Simulation summary

According to DFT-PBEsol, the band of the O-H stretch of OH bonded to Si (one mode per cell) at the reacting site after the step O-HfI3* + NH3 → O-HfI2(NH2)* + HI (earlier: HfI4 binds at O-H and loses I as HI) on hydroxylated (101) face of α-cristobalite SiO₂ with 4.9 OH nm⁻² present as single silanols (cell area 1.6 nm²) (remark: not checked against measurements; another conformer than in r2SCAN+rVV10; the product may have lower forms; rough, from few k-points) has an in-plane infrared intensity Ix + Iy per cell of 370 km/mol.
At the DFT (r2SCAN) level, an oxygen–germanium divacancy in hexagonal GeO₂ (charge -2, atom: Ge with 5 O at 1.81 to 1.93 Å, 2.2 Å from the defect) shows a ground-state Bader charge of Ge of 2.56 e and a Δq_Bader(Ge) relative to the pristine bulk of 0.04 e.
At the LAK on r2SCAN geometries level, a Ga atom (bonded to 5 O; 2.81 Å from the defect) at an O vacancy holding one H (charge -1; as H on metal; the missing O was bonded to 4 Ga; nearest metals Ga at 1.4 Å, Ga at 1.8 Å, Ga at 2.3 Å, Ga at 2.5 Å and Ga at 3.3 Å) in a-InGaO (In:Ga = 1:5) (remark: such values missed their lab check; a learned potential made the glass; it may ionize in a larger cell; metals trap two of the electrons, and in HSE06 such forms are almost never as stable as charge +1; the sign means little, as η is near 1) shows a nuclear quadrupole coupling constant C_Q of ⁷¹Ga of -28.1 MHz.
At the binary-encounter-Bethe (BEB) theory on G0W0 levels//ωB97X-D3(BJ) level, gaseous SiH2(OSiMe3) (name: dihydrido(trimethylsiloxo)silicon) (remark: not checked against measurements) shows an electron impact energy at maximum σ_ion of 70 eV.
According to B3LYP-D4/C-PCM, the first transition state in the aqueous cleavage of the Si-O bond of Si(OH)3-OSi(NH2)3 (a cluster model of silicon oxynitride) by HF with H3O⁺ (3 further explicit waters, etchant at 1 mol/L, its parts already together, associative path; at this point: Si-F forms) has a Si–O distance to the leaving group of 1.646 Å, a magnitude of the imaginary vibrational frequency of 184 cm-1, a Si-F distance (forming bond) of 2.221 Å and an angle between the forming bond and the leaving-group bond of 83 deg.
At the ωB97M-V/SMD//B3LYP-D4 level, the third intermediate in the aqueous cleavage of the W-O bond of WO2(OH)-OWO2OH (a cluster model of WO3) by H2O2 (keeping its O-O bond) (3 further explicit waters, etchant at 1 mol/L, a path on which the metal first binds the new group; at this point: with the bond whole and a new group other than water on the metal) shows a Wiberg bond index of the W–O bond to the leaving group of 0.98, an IAO atomic charge at the W centre of 2.13 e and an IAO charge on the leaving O of -0.80 e.
At the rev-vdW-DF2//r2SCAN+rVV10 level, the removal of one surface atom as CH2(g) on diamond(100)-(2×1) whose dimer atoms each carry one H, with 1.0 HF adsorbed per nm² (1.01 nm² surface cell) (remark: not checked against measurements; a rebuilt layer, which a real surface needn't reach; an upper bound) shows an E_removal (easiest site found, any ligands from the surface) of 5.96 eV.
According to rev-vdW-DF2, an adlayer of dmap on Al-terminated Ni2Al3(10-11) (1.21 nm² cell, dmap: 1-dimethylamino-2-propoxide) (remark: lies above a mixture of thinner and denser layers in rev-vdW-DF2) has a surface work function at 3.3 adsorbates/nm² of 2.33 eV and a q_Bader per adsorbate (average, 3.3 nm⁻²) of -0.99 e.
At the ωB97X-D3(BJ) level, the bimolecular gas-phase exchange Mo(CH₃)₃F₃ + Al(CH₃)₃ → Mo(CH₃)₄F₂ + Al(CH₃)₂F shows a molar entropy of the transition structure for elementary step 2 of 2 on the singlet PES relative to the separated reactants (298 K, 1 bar) of -202.9 J/(mol K) and a ΔZPE‡ relative to separated reactants (singlet path, step 2 of 2) of 8.3 kJ mol⁻¹.
According to DFT (r2SCAN), interstitial Li at the perfect screw dislocation in SiC in F-43m (Burgers vector 1/2⟨110⟩, line along ⟨110⟩, core structure: glide set, reconstructed with a double period, one defect per 12.3 Å of line) has a d_min(Li–X) in bulk, X = any neighboring atom, charge state +1 of 1.89 Å and a Löwdin atomic charge on Li in the bulk (q = +1) of 0.78 e.
At the r2SCAN on HSE06 geometries level, Zr on In's site next to a vacancy of In in bixbyite In2O3 in Ia-3 (charge -1, spin 1/2, on the In site with 6 O at a mean 2.18 Å and the In site with 6 O at a mean 2.19 Å, about C1 symmetry, nucleus: O with 4 In at 2.14 to 2.27 Å, 2.67 Å from the atom with the most spin) (remark: this charge is never the stable one; in a test radical the isotropic part was over 25% off the all-electron value) shows an a_iso(¹⁷O) of -5.39 MHz and a ¹⁷O anisotropic HFCC A_aniso (A∥ = A_iso + 2A_aniso) of -9.62 MHz.
At the r2SCAN+rVV10 level, wurtzite-type AlN containing O at 6.25% of anion sites and charge-balancing cation vacancies at 2.08% of cation sites ((0001) film at -3% biaxial strain, Al47N45O3 cell, uniform polarization reversal through the layered hexagonal structure) (remark: this method missed its lab check; real films switch at far lower fields) shows an Ec,int from the path's maximum slope, forward direction of 52.1 MV/cm and an intrinsic coercive field for backward switching, from the steepest slope of the energy path of 52.1 MV/cm.
At the harmonic transition-state theory on rev-vdW-DF2 level, the reaction SiI₃OC(CH₃)(CHC(CH₃)(O))* ⟶ acac* + SiI₃* on a NiSi(010) slab terminated by Ni and Si (cell axes ordered b < a < c) (acac: acetylacetonate) (remark: this method missed its lab check on barriers; a lower, chelated state may have been missed; it probably has a faster way to split; only an estimate, as no saddle converged) shows a log10 k_fwd (s⁻¹) at 200 °C of 11.7, a log10 k_fwd (s⁻¹) at 300 °C of 12.0 and a log10 k_fwd (s⁻¹) at 400 °C of 12.3.
According to HSE06 ΔSCF on r2SCAN+rVV10 geometries, a C atom (in C4F5; bonded to 2 F and C; C-F 1.30 to 1.31 Å, C-C 1.34 Å) of reacted hexafluorobutadiene (split into C4F5 (on Si) and F (on Si)) on fluorine-passivated Si(100)-2×1 surface with a single F on every dimer atom (surface coverage 0.85 nm⁻²) (remark: its lab check passed, but had no case like this; other products may be lower; less sure, as electrons probably drifted into a level that the hole pulls down) has an EB(C 1s) (adsorbate-free surface E_vac = 0, calibrated to one experimental line) of 295.43 eV.
According to PBEsol on r2SCAN+rVV10 geometries, an unsupported (110) slab of rutile TiO₂ (space group P42/mnm) containing 6 cation layers (2x1 cell, bare film, Ge-doped at 1 Ti sites, cell area 38 Å², dopants in the central layers) (remark: not checked against measurements) has a solution energy (taking up rutile GeO2 and giving off rutile TiO2) of 0.284 eV per Ge and a magnitude of the doping-induced change in the vacuum-level step of 0.02 eV.
According to TASK, near-interface V_Ge in a SiO₂/Si₀.₇₅Ge₀.₂₅(110) stack (Si₀.₇₅Ge₀.₂₅ strained to the Si lattice) (z = 2.9 Å into Si₀.₇₅Ge₀.₂₅, with z = 0 at interface 1, site surrounded by 1 Ge and 3 Si nearest neighbours) (remark: one site in one model; not converged with the cell's size; the same calculation in HSE06 missed its lab check) has a Fermi level position above the Si₀.₇₅Ge₀.₂₅ VBM where the stable charge state changes between 0 and -1 of 0.38 eV.
At the DFT (r2SCAN) level, Ti on Ag's site at the coherent twin boundary on (111) in Ag in Fm-3m, No. 225 shows a magnetic moment of Ti at the site nearest the fault plane of 1.33 μ_B and a μ(Ti) far from the fault of 1.38 μ_B.
At the DFT (r2SCAN) level, Ru substituting for Co at the Σ9 (221)[1-10] symmetric tilt grain boundary of fluorite CoSi₂ (number of solute atoms per unit GB area = 0.79 nm⁻²) (remark: not checked against measurements) shows a ΔE_seg, most stable site, referenced to the like site in bulk CoSi₂ (negative for binding) of -0.80 eV.
According to HSE06 on r2SCAN geometries, an In atom (bonded to 5 O at 2.04 to 2.16 Å) in amorphous In-Ga oxide (In:Ga = 2:1) (defect-free, quenched sample 3) (remark: such values missed their lab check, which had only other elements; a learned potential made the glass) has a ¹¹⁵In nuclear quadrupole coupling constant (C_Q) of 363 MHz.
At the DFT (r2SCAN) level, an O atom (bonded to 1 In, 1 Ga and 2 Zn; 2.90 Å from the defect) at an O vacancy holding two H (charge 0; as two H on metals; the missing O was bonded to 1 Ga and 3 Zn; nearest metals Ga at 1.6 Å, Zn at 2.1 Å, Zn at 2.2 Å, Zn at 2.7 Å and Zn at 3.4 Å) in amorphous phase of In-Ga-Zn-O with 1:3:6 cation stoichiometry (remark: such values missed their lab check; a learned potential made the glass) shows a nuclear quadrupole coupling constant C_Q of ¹⁷O of -2.90 MHz and an electric field gradient asymmetry parameter of 0.40.
According to r2SCAN on HSE06 geometries, a complex of an aluminum-site vacancy and a hafnium dopant on an aluminum site in α-Al₂O₃ in R-3c, No. 167 (q = -1, S = 1/2, approximately C1 symmetry) has a sum of Al atomic spin populations of -0.02 electrons, a sum of Hf atomic spin populations of 0.00 electrons and a sum of O atomic spin populations of 1.02 electrons.
At the DFT (r2SCAN) level, a Ga atom (bonded to 4 O; 3.07 Å from the defect) at interstitial H (charge -1; as H on metal; nearest metals Ga at 1.5 Å, In at 2.0 Å, In at 2.8 Å, Ga at 3.1 Å and In at 3.5 Å) in a-InGaO (In:Ga = 1:1) (remark: not checked against measurements; a learned potential made the glass; usually not the lowest form at this charge; without the cell's charged background, about 0.2 eV higher per unit of positive charge; with the core hole its sign may differ) shows an initial-state chemical shift of the Ga 1s binding energy from its mean in the defect-free film of -0.32 eV and an initial-state ΔBE(Ga 1s) vs. the same atom without the defect of -0.22 eV.
At the LAK on r2SCAN geometries level, bulk ZnO (P63mc) in which bismuth occupies 6.25% of the zinc positions (impurity density 2.6×10²¹ cm⁻³) (periodic charge-neutral doping, pristine r2SCAN lattice constants, SOC not included) (remark: not checked against measurements; the Fermi level is uncertain) shows an electron Fermi energy referenced to the conduction band edge of 0.989 eV.
At the r2SCAN+rVV10 level, single Sr atom on free-standing monolayer 1H-MoSe₂ with a V_MoSe3 vacancy complex (one Mo and three neighbouring Se, cut from the upper face) (at the first-order saddle point of the penetration path) shows a z coordinate relative to the sheet's mid-plane of -0.63 Å, an atoms-in-molecules (AIM) charge on Sr of 1.39 e, a μ_Sr (Hirshfeld) of 0.00 μ_B, a M_tot of 0.0 μ_B, a minimum Sr–Se separation of 2.85 Å and a minimum Sr–Mo separation of 3.26 Å.
According to r2SCAN on r2SCAN+rVV10 geometries, the reaction Ge-Se + HCl → Ge-Cl + H-Se of one molecule with one Ge-Se bond in GeSe in the amorphous state (one bond selected for low ETS, r = 2.55 Å, CN(attacked Ge) = 2 Se, CN(leaving Se) = 2 Ge, θ(Ge–Se–Ge) = 107°) (remark: the same calculation in r2SCAN+rVV10 missed its lab check on reaction energies; a learned potential made the glass; the attacked bond doesn't fully break) has a reaction energy ΔE referenced to the isolated molecule and the bare glass, negative if favorable of 0.35 eV.
According to r2SCAN on HSE06 geometries, a complex of a tin dopant on a hafnium site and a sulfur dopant on an oxygen site in monoclinic HfO₂ in P2₁/c, No. 14 (charge +1, spin 1/2, on the O site with 3 Hf at a mean 2.08 Å, about C1 symmetry, nucleus: O with 2 Hf at 2.08 to 2.09 Å, 1 Sn at 2.22 Å and 1 S at 2.37 Å, 2.37 Å from the atom with the most spin) (remark: this charge is never the stable one) has a ¹⁷O quadrupole coupling constant of -4.20 MHz and a Voronoi spin population of the atom of 0.333 electrons.
At the r2SCAN on HSE06 geometries level, a complex of a nitrogen-on-oxygen antisite defect and a boron dopant on a silicon site in sinoite (Si₂N₂O) (q = 0, S = 1, approximate C1 symmetry) shows a sum of B atomic spin populations of -0.03 electrons, a sum of N atomic spin populations of 1.98 electrons, a sum of O atomic spin populations of 0.03 electrons and a sum of Si atomic spin populations of 0.02 electrons.
According to optB88-vdW//rev-vdW-DF2, Cu(CF3C(O)CC(CF3)O)(vtms) adsorbed on Al/Cu-terminated θ-CuAl2(101) (vtms: vinyltrimethylsilane, SiC5H12) (remark: the same calculation in rev-vdW-DF2 missed its lab check; a bond is so stretched that an adsorbate may be little more than its pieces) has a ΔEf relative to Cu(s), CH₄(g), SiH₄(g), H₂O(g), HF(g) and H₂(g) of 10.56 eV.
According to ωB97M-V/SMD//B3LYP-D4, HO₂⁻-mediated Ge–Ge bond oxidation of the Ge model cluster GeH₂(GeH₃)–GeH₃ in water (one-step oxidation pathway at c_etchant = 1 M, model with 4 additional explicit H₂O) (remark: this method missed its lab check; the change with temperature is unreliable; probably too high, as this functional overestimates saddles with a long O-O bond; ωB97M-V's barriers for Ge and SiGe are far above those from measured etch rates) has a Gibbs free energy barrier at 80 °C (largest rise from the reactants or any preceding minimum) of 132.2 kJ mol⁻¹ and a log10 k (Eyring, per bond, k in s⁻¹, 80 °C, 1 M etchant) of -6.7.
At the HSE06 on r2SCAN geometries level, an O atom (bonded to 2 In and 1 Ga at 1.89 to 2.15 Å) in amorphous phase of In-Ga-Zn-O with 3:2:1 cation stoichiometry (melt-quench model no. 6, without defects) (remark: such values missed their lab check; a learned potential made the glass) shows a nuclear quadrupole coupling constant C_Q of ¹⁷O of 5.72 MHz.
According to harmonic transition-state theory on rev-vdW-DF2, C2(ads) → 2 C(ads) on Ti₅Si₃(0001) (Si/Ti termination) (remark: this method missed its lab check on barriers; the program warned about an electronic state; an adsorbed atom has sunk below the surface) has a log10 k_fwd (s⁻¹) at 200 °C of 9.4, a log10 k_fwd (s⁻¹) at 300 °C of 10.1, a log10 k_fwd (s⁻¹) at 400 °C of 10.5 and a log10 kb (s⁻¹ per site, unit coverages) at 300 °C of -21.8.
At the B3LYP-D4/C-PCM level, the first transition state in the aqueous cleavage of the Ti-O bond of TiF3-OSi(OH)3 (a cluster model of a silicate of Ti) by H3PO4 (3 further explicit waters, etchant at 1 mol/L, a path on which the metal first binds the new group; at this point: Ti-O forms) shows a Ti–O distance to the leaving group of 1.793 Å, a magnitude of the imaginary vibrational frequency of 53 cm-1, a Ti-O distance (forming bond) of 3.296 Å and an angle between the forming bond and the leaving-group bond of 71 deg.